formula	symmetry	observed	method	remark	result
silver rhodium sulfide (AgRhS2)	No. 194	-	r2SCAN	-	hole mass (in the ab plane) 2.3 m_e; hole mass (along c) 0.73 m_e
Ta6Mo5Co	Immm	-	r2SCAN	-	energy of formation -0.18 eV/atom
Ti-Ta-Mo compound TiTaMo2	No. 225	-	r2SCAN	-	absorption of a small sphere in water (400 to 700 nm) 13 μm²/μm³; absorption of a small sphere in water (700 to 1350 nm) 4.2 μm²/μm³
Ca-Pt-Bi compound Ca4PtBi	No. 15	-	r2SCAN	-	permittivity at 633 nm (ε1) 2.3; permittivity at 633 nm (ε2) 7.0
C18H14ClP	No. 2	-	r2SCAN+rVV10	-	hole mass (at 12° from [1−10]) 10 m_e; hole mass (at 19° from [110]) 22 m_e; hole mass (at 10° from c) 31 m_e
francium niobium fluoride (Fr2NbF6)	No. 12	-	HSE06	-	calculated band gap 2.33 eV
manganese bismuth selenide (Bi2MnSe4)	No. 12	-	HSE06	-	calculated band gap 1.46 eV
sodium indium protactinium bromide (NaInPaBr6)	No. 163	-	r2SCAN+rVV10	-	other spins edge below the valence band top 0.87 eV; other spins edge above the conduction band bottom 0.42 eV
CSSc4Te2	No. 10	-	r2SCAN	-	states at Fermi level with spin-orbit coupling 0.39 per eV per atom
magnesium cobalt manganese oxide (Mg6CoMnO8)	No. 123	-	r2SCAN+U	-	electron mass (in the ab plane) 46 m_e; electron mass (along c) 49 m_e
La-Co-Al compound La12Co6Al	No. 204	-	r2SCAN	-	density 6.49 g/cm³
Sr12Zn2Co6O25	C2/m	-	r2SCAN+U shifted to the HSE06 gap	-	refractive index at 589 nm (along b) 1.54; refractive index at 589 nm (along a) 1.61; refractive index at 589 nm (perpendicular to the ab plane) 2.45
francium lithium cerium chloride (Fr2LiCeCl6)	No. 225	-	r2SCAN+U	-	calculated least direct gap 2.15 eV; calculated band gap with spin-orbit coupling 2.09 eV
rubidium silver cadmium fluoride (Rb3AgCd2F9)	No. 164	-	r2SCAN	-	electrons per atom (filled shells, Rb 4p) 6.0; band centre from the Fermi level (filled shells, Rb 4p) -9.36 eV; electrons per atom (filled shells, Ag 4d) 9.4; band centre from the Fermi level (filled shells, Ag 4d) -2.77 eV; electrons per atom (filled shells, Cd 4d) 9.9; band centre from the Fermi level (filled shells, Cd 4d) -6.54 eV
strontium manganese nitride (Sr8Mn3N8)	No. 12	-	r2SCAN	-	states at the Fermi level per eV per atom of its element (Sr 4d) 0.077; states at the Fermi level per eV per atom of its element (Mn 3d) 0.63; states at the Fermi level per eV per atom of its element (N 2p) 0.23
strontium tungstate (SrWO4)	No. 14	SrWO4 (I41/a): formation enthalpy -2.84 eV/atom (298 K); SrWO4 (scheelite, I41/a): density 6.354 g/cm³	r2SCAN	-	energy above hull 65 meV/atom; cohesive energy 6.35 eV/atom; density 5.92 g/cm³; formation energy with spin-orbit coupling -2.817 eV/atom
Fr3Pu2Cl8	P-1	-	r2SCAN+rVV10	-	volume 36.1 Å³/atom
LaNiAs	P63/mmc	-	r2SCAN	-	volume 20.5 Å³/atom
huntite-type neodymium gallium borate	-	-	HSE06	4f levels left out	calculated band gap 6.64 eV
Rb-Au-Bi compound Rb2AuBi	No. 63	-	r2SCAN+rVV10	-	hole mass (along b) 1.3 m_e; hole mass (along c) 2.5 m_e; hole mass (along a) 2.8 m_e
potassium chromium uranium telluride (K3Cr2UTe6)	No. 12	-	r2SCAN+rVV10	-	energy of formation -0.93 eV/atom
Nb-V-W compound Nb2V2W3	No. 12	-	r2SCAN	-	elastic constant (C11) 330 GPa; elastic constant (C12) 164 GPa; elastic constant (C13) 186 GPa; elastic constant (C22) 363 GPa; elastic constant (C23) 174 GPa; elastic constant (C33) 339 GPa
elpasolite BiCs2F6Na	No. 225	-	HSE06	-	calculated band gap 6.46 eV
As4FO6Rb	No. 191	-	r2SCAN+rVV10 shifted to the HSE06 gap	-	refractive index at long wavelengths 1.79; electronic permittivity 3.22; refractive index at 589 nm 1.83; birefringence at long wavelengths 0.117; birefringence at 589 nm 0.130; Abbe number 31